First-principles data

crystal, system, theory, remark, result
Pm-3m YAg(110) on P21/c Sr2B2O5(101), -, r2SCAN+rVV10, -, smallest cross-interface atomic separation 2.28 Å; dipole potential step across the interface 4.45 eV
BaCl2(001) (Pnma)/SrTiO3(100) (Pm-3m) stack, -, r2SCAN+rVV10, -, interface separation energy 0.78 J/m^2; smallest cross-interface atomic separation 2.45 Å; dipole potential step across the interface -0.21 eV
VRh3(100) (Pm-3m) contact to InP(100) (F-43m), -, r2SCAN+rVV10 with HSE06 band edges, this method failed a lab check: a barrier's change between two metals on one substrate, electron injection barrier 0.87 eV; hole injection barrier 0.51 eV
P63/mmc Ti3AlC2(0001) on I4/mcm TiSb2(112), -, r2SCAN+rVV10, -, interface separation energy 3.34 J/m^2; smallest cross-interface atomic separation 2.72 Å; Φ(Ti3AlC2) − Φ(TiSb2) 0.09 eV
CdS(0001) with a V3Ge overlayer, -, r2SCAN with HSE06 band edges, this method failed its lab check, electron injection barrier -0.22 eV; hole injection barrier 2.38 eV
crystalline PtW on amorphous Al2O3 with 2 O/nm² between them, -, r2SCAN with HSE06 band edges, a learned potential made the glass; doubtful, hole injection barrier 3.601 eV
NiF2(100) (P42/mnm) deposited on LaOS(201) (Cmce), -, r2SCAN+rVV10 with HSE06 band edges, -, valence band discontinuity ΔE_v (positive if higher in NiF2) -3.28 eV; conduction band discontinuity ΔE_c (positive if higher in NiF2) 0.20 eV
MgB7(011) (Imma) deposited on TaRuSb(110) (F-43m), -, r2SCAN+rVV10 with HSE06 band edges, -, valence band discontinuity ΔE_v (positive if higher in MgB7) -0.19 eV; conduction band discontinuity ΔE_c (positive if higher in MgB7) 0.71 eV
MgF2(101) (P42/mnm)/Ir(111) (Fm-3m) stack, -, r2SCAN+rVV10, an idealized interface; this method failed its lab check, frozen-ion inverse interfacial capacitance 0.1 m²/F; interface contribution to EOT (frozen ions) 0.0 Å
MnS(100) (Fm-3m)/Si2CN4(100) (Aea2) stack, -, r2SCAN+rVV10, -, interface separation energy 0.73 J/m^2; smallest cross-interface atomic separation 2.02 Å; dipole potential step across the interface -1.27 eV
La0.5Y0.5Al0.25In0.75O3–BaTi0.75Sn0.25O3 heterointerface grown on La0.5Y0.5Al0.25In0.75O3(001), -, a dielectric-dependent hybrid+SOC, -, valence band discontinuity ΔE_v (positive if higher in La0.5Y0.5Al0.25In0.75O3) 0.100 eV; calculated E_g(La0.5Y0.5Al0.25In0.75O3) 5.284 eV; calculated E_g(BaTi0.75Sn0.25O3) 3.505 eV
Pm-3m ScAl3(110) on I-42d CuAlSe2(101), -, r2SCAN+rVV10 with HSE06 band edges, this method failed a lab check: a barrier's change between two metals on one substrate, electron injection barrier 1.09 eV; hole injection barrier 1.22 eV
diamond(001) with a HfGe2 overlayer, -, r2SCAN, -, interfacial energy γ 2.72 J/m^2
F-43m GaP(110) on Pnnm CaBr2(110), -, r2SCAN+rVV10, -, interface separation energy 0.29 J/m^2; smallest cross-interface atomic separation 2.52 Å; dipole potential step across the interface -0.16 eV
Pt(111) (Fm-3m)/BiTaO4(010) (Pnna) stack, -, r2SCAN+rVV10, -, smallest cross-interface atomic separation 2.71 Å; dipole potential step across the interface 1.42 eV
amorphous SiO2/largely crystalline HfO2 with a layer of Nb-Mo oxide containing 75% Nb and 25% Mo, -, r2SCAN with HSE06's opening, a learned potential made the glass, calculated bandgap (slab calculation) 3.637 eV
C2/m Ni3Sn4(100) on Im-3m Mo(110), -, r2SCAN+rVV10, -, interface separation energy 3.38 J/m^2; smallest cross-interface atomic separation 2.39 Å; Φ(Ni3Sn4) − Φ(Mo) -0.16 eV
RuAl(110) on KBr(001) (rock salt structure), -, r2SCAN+rVV10 with HSE06 band edges, -, electron injection barrier 2.02 eV
a-Hf0.8Sr0.2O1.54N0.17/GaN interface, -, r2SCAN, a learned potential made the glass, density ρ of the insulating film 7.893 g/cm³; ε_∞ of the gate dielectric 4.000
H interstitial at the NiSi0.5Ge0.5(010)/Si0.5Ge0.5(001) interface, 0.81 × 10¹⁴ atoms per square centimeter, r2SCAN, another sort of site lies lower; a nearly equal site gives another shift; the Fermi level reaches a band edge; an idealized interface; this method failed its lab check, ΔΦ_Bn (doped − undoped) 0.01 eV
P4/mbm Ta3B2(110) on P-3m1 SnS2(0001), -, r2SCAN+rVV10 with HSE06 band edges, this method failed a lab check: a barrier's change between two metals on one substrate, electron injection barrier 0.74 eV; hole injection barrier 1.54 eV
a-HfSiO4 with a V3Pt metal gate, -, r2SCAN with HSE06 band edges, a learned potential made the glass; doubtful, hole injection barrier 4.463 eV
Cu(111)/Co2Si-type Ni2Si(210), -, r2SCAN+rVV10, -, work of interfacial separation per unit area 3.45 J/m^2; W_adh (upper limit 2 × metal surface energy) 3.45 J/m^2; angle of contact 31 degrees; metal–substrate distance 1.79 Å
"a-Al2O3 with a crystalline Tc metal gate, with 2 O/nm² at the interface", -, r2SCAN with HSE06 band edges, a learned potential made the glass; doubtful, hole injection barrier 3.884 eV
Au(001)/α-MoB-type MoB(110), -, r2SCAN+rVV10, -, work of interfacial separation per unit area 2.66 J/m^2; W_adh (upper limit 2 × metal surface energy) 2.66 J/m^2; angle of contact 25 degrees; metal–substrate distance 1.80 Å
AlN(0001) with a TaCr2 overlayer, -, r2SCAN with HSE06 band edges, this method failed its lab check, electron injection barrier 2.96 eV; hole injection barrier 2.65 eV
Hf3Ge(110) (P42/n)/HfRu(110) (Pm-3m) stack, -, r2SCAN+rVV10, -, interface separation energy 4.12 J/m^2; smallest cross-interface atomic separation 2.50 Å; Φ(Hf3Ge) − Φ(HfRu) -0.54 eV
V8N(100) (P42/mnm) contact to SrMg2N2(10-11) (P-3m1), -, r2SCAN+rVV10 with HSE06 band edges, this method failed a lab check: a barrier's change between two metals on one substrate, electron injection barrier 0.11 eV; hole injection barrier 2.83 eV
P-3m1 PtSe2(0001) on Pna21 CdP2(100), -, r2SCAN+rVV10, this method failed a lab check: work of separation, interface separation energy 0.42 J/m^2
CuPd(110) on Ta2O5(110) (B-type pentoxide structure), -, r2SCAN+rVV10 with HSE06 band edges, -, electron injection barrier 2.23 eV
substitutional Sb impurity (Ge or Si site) at the Ge-on-Si(001) interface, 0.84 × 10¹⁴ atoms per square centimeter, r2SCAN, -, impurity energy at the interface relative to the Si interior 0.04 eV; impurity energy at the interface relative to the Ge interior -0.13 eV
P-3m1 PtSe2(0001) on P-4m2 InGaSb2(100) [zincblende (110)], -, r2SCAN+rVV10, -, smallest cross-interface atomic separation 3.12 Å; dipole potential step across the interface 0.39 eV